According to DD-PBE0 on HSE06 geometries, an yttrium atom occupying a hafnium lattice site neighboring an oxygen vacancy in m-hafnium(IV) oxide (charge 0, spin 1/2, on the O site with 3 Hf at a mean 2.08 Å, about C1 symmetry, nucleus: Hf with 7 O at 2.04 to 2.25 Å, 3.38 Å from the atom with the most spin) has a net spin within the atom's Voronoi cell of 0.005 electrons.